First-principles data

compound  space group  case  theory  calculated electronic band gap [eV]
Al3PSb2  Pmm2  keeping the Ga3PSb2 lattice  TM  0.48